Task: estimate the HSE06 hybrid DFT result for H2HfSe in Pmn21.
Answer: volume per atom 12 Å3/atom

Task: estimate the r2SCAN+rVV10 result for AgAuPtY in I-4m2 (uniaxial strain ε = +1% along [001]).
Answer: volume per atom 18 Å3/atom

Q: What does GGA-PBEsol give for Cl6Cs2LiRh in P-3m1 (remark: doubtful)?
A: The hole effective mass (harmonic mean over directions) is 2.979 mₑ.

Task: estimate the WC result for LiOsPbTa in F-43m.
Answer: incompressibility 172 GPa

Q: What does GGA-PBEsol give for MgS2Zn in P3m1?
A: The volume per atom is 21 Å3/atom.

Q: What does WC give for BiCuO4 in Cmmm (under biaxial strain of +0.5% in the (001) plane)?
A: The DOS within ~0.2 eV of EF is 0.400 states/eV per atom.

Task: estimate the rVV10 result for Bi4P2S3 in P-3m1.
Answer: incompressibility 46 GPa

Q: What does HSE06 hybrid DFT give for Na2ZnGeSeS3 in Cm (on the lattice of Na2ZnSnSeS3)?
A: The theoretical Eg is 2.0 eV.

Q: What does HSE06 hybrid DFT give for Al2GaMn in I4/mmm (remark: doubtful)?
A: The incompressibility is 70 GPa.

Task: estimate the PET-OMAD-S (machine-learned potential) result for AgAsBa in P-6m2.
Answer: incompressibility 49 GPa

Task: estimate the r2SCAN+D3(BJ)-ATM result for CdMgO4Pt in Imma.
Answer: average ε∞ 5.018 and orientationally averaged refractive index in the long-wavelength limit 2.240

Q: What does DSH give for MgCd2Te3 in Cmc21 (-0.75% uniaxial strain along [001])?
A: The theoretical direct band gap is 2.618 eV.

Q: What does PET-MAD-S 1.6 (machine-learned potential) give for AgAsCu2Te4 in I-42m?
A: The formation enthalpy is -0.1 eV/atom.

Task: estimate the GGA-PBEsol result for Cu2GeTe3 in Imm2 (under biaxial strain of -2% in the (010) plane).
Answer: frequency of the lowest Γ-point optical mode (negative values denote imaginary frequencies) 42.53 cm⁻¹

Q: What does optB88-vdW give for CdHgS2 in P-4m2 (P = 4 GPa) (remark: without LO-TO splitting)?
A: The ω_max(Γ) is 302 cm⁻¹.

Q: What does r2SCAN+D3(BJ) give for CrIrS in Cmcm?
A: The theoretical density is 9.451 g/cm3, the ⟨dNN⟩ is 2.375 Å, the a is 3.660 Å, the lattice parameter b is 14.16 Å, the lattice parameter c is 3.745 Å and the mean S-site bond distance (CN = 4) is 2.412 Å.